Crystal	Space group	Case	Theory	Remark	Result
the reaction WO2Br* → WO2* + Br* on W(110)	-	-	rev-vdW-DF2	this method puts whole depositions too far uphill	surface reaction energy ΔE, each adsorbate in its own cell -0.68 eV
clean α-Al2O3(0001)	-	C atom (bonded to 3 C and Pt) of intact adsorbed Pt(MeCp)Me3, areal coverage of 0.73 per square nanometer	r2SCAN on r2SCAN+rVV10 geometries	-	ground-state partial charge on C from Bader analysis -0.13 e; final-state partial charge on C from Bader analysis, including the charge of the core hole -1.18 e; ΔN_Bader of the adsorbate (core-hole state minus ground state, overestimates charge transfer) 0.09
c-indium oxide	-	O vacancy (VO), most stable geometry for each charge state	r²SCAN	the supercell may bias an open shell's anisotropy; not checked against measurements	minimum principal component of the elastic dipole tensor, charge state +1, Fermi level at the valence band maximum (positive for expansion) 3.2 eV; intermediate principal value of the elastic dipole tensor (positive = expansive) for charge state +1, Fermi level at the VBM 4.8 eV; largest elastic dipole eigenvalue at charge +1, Fermi energy at the valence-band maximum (positive if the lattice expands) 6.3 eV
C14 Laves phase LuOs2	-	orientation-averaged, single crystal, diffuse surface scattering (p = 0)	RPBE + a Boltzmann size-effect model	not checked against measurements; its bulk resistivity comes from a calculation that missed its lab check; the mean free path is too short for Boltzmann transport to be reliable	electrical resistivity at T = 295 K for a square cross-section interconnect line with 5 nm width 120 micro-ohm cm; electrical resistivity at T = 295 K for a square cross-section interconnect line with 10 nm width 105 micro-ohm cm; electrical resistivity at T = 295 K for a square cross-section interconnect line with 20 nm width 98.7 micro-ohm cm; electrical resistivity at T = 295 K for a square cross-section interconnect line with 50 nm width 94.8 micro-ohm cm
lone Hf atom on a free-standing 1H-MoS2 sheet, one layer thick, with Nb substituting for one Mo	-	-	RPBE on r2SCAN+rVV10 geometries	the same calculation in r2SCAN+rVV10 missed its lab check	ETS (through-sheet penetration, free atom = 0) -0.39 eV; energy of the penetration transition state referenced to the adatom on the pristine sheet 1.54 eV
VSi2	P6222	randomly placed interstitial O atoms, 3.2 per 100 lattice sites	GGA-PBEsol	the interstitials may not be on their most stable site	shortest O–O distance 3.50 angstrom; smallest separation between any oxygen atom and its nearest vanadium neighbour 1.95 angstrom; smallest separation between any oxygen atom and its nearest silicon neighbour 1.75 angstrom; shortest V–V distance 2.65 angstrom; smallest separation between any vanadium atom and its nearest silicon neighbour 2.39 angstrom; shortest Si–Si distance 2.34 angstrom
single interstitial Cu atom in a-Na2Si2O5	-	charge state 0, averaged over the lowest-energy site in each cell	PBEsol on r2SCAN geometries	not checked against measurements; a learned potential made the glass; charge or spin leaves the guest in some cells	solution energy relative to bulk Cu 2.62 eV; E_sol (ref. free Cu atom) -1.45 eV
2H-WS2 (space group P63/mmc) with P replacing 2.08% of the S atoms (7.7×10²⁰ cm⁻³)	-	non-SOC calculation, bulk layered phase, ordered array of charge-neutral dopants, undoped lattice constants from r2SCAN+rVV10	LAK on r2SCAN+rVV10 geometries	not checked against measurements	number of free holes contributed by each dopant atom 1
SrHfO3 (perovskite) with vacancy concentrations of 1/8 V_Hf and 2/8 V_O per formula unit	-	minimum-energy configuration among those sampled, fully optimized, P1 symmetry, a ≤ b ≤ c in pseudocubic notation	GGA-PBEsol	not checked against measurements; includes local shifts around the defects	site-averaged Hf polar displacement δa 0.071 angstrom; average b-axis polar displacement of hafnium atoms 0.049 angstrom; mean Hf polar displacement ⟨uc⟩ 0.015 angstrom; ionic polarization calculated from formal charges 18.4 μC/cm²
(2×1)-reconstructed Si(100) surface with each dimer atom capped by one Cl	-	F atom (bonded to Hf; F-Hf 1.96 Å) of intact adsorbed HfF4, areal coverage of 0.85 per square nanometer	r2SCAN ΔSCF on r2SCAN+rVV10 geometries	its lab check passed, but had no case like this; at best metastable, as a reacted form is lower	F 1s BE (vs. E_vac of the adsorbate-free surface, one-point calibration to experiment) 690.09 eV
an intermediate of the gas-phase ligand exchange Ta(CH3)3Cl2 + BH3 → TaH(CH3)3Cl + BH2Cl	-	singlet, with both the old and the new bonds	PW6B95-D3(BJ)//ωB97X-D3(BJ)	not checked against measurements	enthalpy at 298 K with respect to the infinitely separated reactants -87.2 kJ/mol
two-atom system of uncharged Nb and Pt in free space	-	minimum-energy electronic state among those found	scalar-relativistic r2SCAN	-	HOMO level at 0.35 Å separation -2.22 eV; HOMO level at 0.4 Å separation -2.08 eV; HOMO level at 0.45 Å separation -2.49 eV; HOMO level at 0.5 Å separation -3.53 eV; HOMO level at 0.6 Å separation -2.55 eV; HOMO level at 0.7 Å separation -3.63 eV
the reaction RuO3* → RuO2* + O* on Ru/Si-terminated CsCl-type RuSi(110)	-	-	harmonic transition-state theory on RPBE//rev-vdW-DF2	the surface itself rearranges; only an estimate, as no saddle converged; a reactant or product has no intact minimum	log10(k_rev/s⁻¹) at 300 °C, per site at unit coverages 5.6
A15 Zr3Au	Pm-3n	r2SCAN structure	LAK	-	ρ₀λ product (constant mean free path approximation) 14.7 ×10⁻¹⁶ Ω m²
surface of dried amorphous SiO2, with exposed Si atoms under strain and 1.4 free OH per square nanometre	-	O atom (bonded to C and Si, and to Si of the surface; O-C 1.44 Å, O-Si 1.92 Å, O-surface Si 1.75 Å) of intact adsorbed Si(nPr)(OMe)3, areal coverage of 0.69 per square nanometer	r2SCAN+rVV10	one small patch, and a learned potential made the glass; the surface is metastable, as it has a lower form	Δz above the uppermost heavy atom of the adsorbate-free surface 0.2 angstrom
cubic molybdenum (Mo)	Im-3m, no. 229	suspended 0.47 nm diameter [111]-oriented nanowire, periodic cell containing 3 atoms	PBEsol on rescaled r2SCAN geometries	the relaxation wasn't fully converged; functionals differ widely on its moments	maximum magnetic moment per atomic site 0.00 μ_B